Compound & System & Theory & Remark & Result \\
\hline
gaseous RhMe(CO)4 & name: tetracarbonyl(methyl)rhodium & r²SCAN-D4//ωB97X-D3(BJ) & not checked against measurements & first vertical ionization energy 8.85 eV; adiabatic ionization potential 8.02 eV \\
gaseous ZrCl3(Me-amd) & name: trichloro(N,N'-dimethylacetamidinato)zirconium & ωB97M-V//ωB97X-D3(BJ) & not checked against measurements & first vertical ionization energy 8.68 eV; adiabatic ionization potential 8.23 eV; EA_vert 0.45 eV; adiabatic electron affinity EA_ad 0.88 eV; VDE (anion) 1.17 eV \\
gaseous MoCl2(OEt) & name: dichloro(ethoxo)molybdenum & PBE0-D3(BJ)//ωB97X-D3(BJ) & not checked against measurements & first vertical ionization energy 8.49 eV; adiabatic ionization potential 7.85 eV; EA_vert 0.80 eV; adiabatic electron affinity EA_ad 1.62 eV; VDE (anion) 2.60 eV \\
gaseous Zr(SH)3 & name: tris(sulfanyl)zirconium & PBE0-D3(BJ)//ωB97X-D3(BJ) & not checked against measurements & first vertical ionization energy 7.33 eV; adiabatic ionization potential 6.96 eV; EA_vert 1.07 eV; AEA with rearrangement upon electron attachment 3.21 eV; anion VDE (rearranged anion structure) 4.54 eV \\
gaseous W(NO) & name: nitrosyltungsten & r²SCAN-D4//ωB97X-D3(BJ) & not checked against measurements; a ground state's spin is unsure & first vertical ionization energy 8.22 eV; adiabatic ionization potential 8.16 eV; EA_vert 1.43 eV; adiabatic electron affinity EA_ad 1.49 eV; VDE (anion) 1.50 eV \\
gaseous Ir(EtCp) & name: (ethylcyclopentadienyl)iridium & r²SCAN-D4//ωB97X-D3(BJ) & not checked against measurements & first vertical ionization energy 6.43 eV; adiabatic ionization potential 6.38 eV; EA_vert 1.06 eV; adiabatic electron affinity EA_ad 1.16 eV; VDE (anion) 1.30 eV \\
gaseous ZnCl(OEt) & name: chloro(ethoxo)zinc & B2GP-PLYP-D3(BJ)//ωB97X-D3(BJ) & not checked against measurements & first vertical ionization energy 10.01 eV; adiabatic ionization potential 9.63 eV; adiabatic electron affinity EA_ad 0.75 eV; VDE (anion) 2.12 eV \\
gaseous CuCl(N2) & name: chloro(dinitrogen)copper & ωB97M-V//ωB97X-D3(BJ) & not checked against measurements & first vertical ionization energy 9.89 eV; adiabatic ionization potential 9.83 eV; EA_vert 0.10 eV; adiabatic electron affinity EA_ad 0.51 eV; VDE (anion) 1.16 eV \\
gaseous GaH & name: gallium monohydride & PBE0-D3(BJ)//ωB97X-D3(BJ) & - & first vertical ionization energy 8.37 eV \\
gaseous ZrCl3(dmp) & name: trichloro(3-dimethylaminopropyl)zirconium & r²SCAN-D4//ωB97X-D3(BJ) & not checked against measurements & first vertical ionization energy 8.79 eV; adiabatic ionization potential 7.68 eV; EA_vert 0.37 eV; adiabatic electron affinity EA_ad 0.75 eV; VDE (anion) 1.08 eV \\
gaseous SiMe2(NEt2) & name: (diethylamido)dimethylsilicon & PBE0-D3(BJ)//ωB97X-D3(BJ) & not checked against measurements & first vertical ionization energy 6.32 eV; adiabatic ionization potential 5.36 eV; EA_vert 0.05 eV; adiabatic electron affinity EA_ad 0.73 eV; VDE (anion) 1.48 eV \\
gaseous SnMe3(NHtBu) & name: (tert-butylamido)trimethyltin & r²SCAN-D4//ωB97X-D3(BJ) & not checked against measurements & first vertical ionization energy 7.56 eV; adiabatic ionization potential 7.08 eV \\
gaseous GaCl2(NEt2) & name: dichloro(diethylamido)gallium & B2GP-PLYP-D3(BJ)//ωB97X-D3(BJ) & - & first vertical ionization energy 8.61 eV \\
gaseous BrF5 & name: bromine pentafluoride & CCSD(T)//ωB97X-D3(BJ) & not checked against measurements & first vertical ionization energy 13.60 eV; adiabatic ionization potential 13.04 eV; EA_vert 1.24 eV; adiabatic electron affinity EA_ad 3.48 eV; VDE (anion) 5.29 eV \\
gaseous W(N2) & name: (dinitrogen)tungsten & PBE0-D3(BJ)//ωB97X-D3(BJ) & not checked against measurements; includes a large, rough spin-orbit shift; a ground state's spin is unsure & first vertical ionization energy 6.86 eV; adiabatic ionization potential 6.90 eV; EA_vert 0.68 eV \\
gaseous ScCp3 & name: tris(cyclopentadienyl)scandium & r²SCAN-D4//ωB97X-D3(BJ) & not checked against measurements & first vertical ionization energy 6.52 eV; adiabatic ionization potential 6.43 eV; EA_vert 0.38 eV; adiabatic electron affinity EA_ad 0.67 eV; VDE (anion) 0.64 eV \\
gaseous HfCl(NH2) & name: amidochlorohafnium & PBE0-D3(BJ)//ωB97X-D3(BJ) & not checked against measurements; the spin-orbit correction may lower a closed shell slightly too much & first vertical ionization energy 7.20 eV; adiabatic ionization potential 6.75 eV; EA_vert 0.62 eV; adiabatic electron affinity EA_ad 0.70 eV \\
gaseous Nb(OMe)2 & name: dimethoxoniobium & PBE0-D3(BJ)//ωB97X-D3(BJ) & not checked against measurements & first vertical ionization energy 6.82 eV; adiabatic ionization potential 6.76 eV; EA_vert 0.26 eV; adiabatic electron affinity EA_ad 0.31 eV; VDE (anion) 0.31 eV \\
gaseous NS & name: nitrogen monosulfide & CCSD(T)//ωB97X-D3(BJ) & not checked against measurements & first vertical ionization energy 8.85 eV; adiabatic ionization potential 8.83 eV; EA_vert 0.93 eV; VDE (anion) 1.30 eV \\
gaseous GaCl3(AsH3) & name: (arsine)trichlorogallium & CCSD(T)//ωB97X-D3(BJ) & not checked against measurements & first vertical ionization energy 10.94 eV; EA_vert 0.29 eV; EA_ad (anion is a loosely bound fragment complex) 1.50 eV; VDE (anion optimizes to a loose complex of fragments) 3.35 eV \\
gaseous InMe3(C2H4) & name: (ethylene)trimethylindium & B2GP-PLYP-D3(BJ)//ωB97X-D3(BJ) & not checked against measurements & first vertical ionization energy 8.64 eV; adiabatic ionization potential 7.62 eV; adiabatic electron affinity EA_ad 0.31 eV; VDE (anion) 1.59 eV \\
gaseous pyrazine & - & r²SCAN-D4//ωB97X-D3(BJ) & this method's mean absolute error is over its lab check's limit & first vertical ionization energy 9.18 eV \\
gaseous Mo(CO)2 & name: dicarbonylmolybdenum & CCSD(T)//ωB97X-D3(BJ) & a ground state's spin is unsure & first vertical ionization energy 7.46 eV \\
gaseous Mg(SH)2 & name: bis(sulfanyl)magnesium & r²SCAN-D4//ωB97X-D3(BJ) & not checked against measurements & first vertical ionization energy 8.98 eV; adiabatic ionization potential 9.03 eV; EA_vert 0.37 eV; adiabatic electron affinity EA_ad 1.02 eV; VDE (anion) 1.68 eV \\